Simulation summary

[PET-OMat-S (machine-learned potential)] monoclinic Mn2SiTeO7 in Cm: softest optical mode frequency at q = 0 (negative if unstable) = 34.63 1/cm
[PET-MAD-S 1.6 (machine-learned potential)] trigonal ordered Ga0.75Al0.25N in P3m1, +1% biaxial strain in the (0001) plane: softest optical mode frequency at q = 0 (negative if unstable) = 111.0 1/cm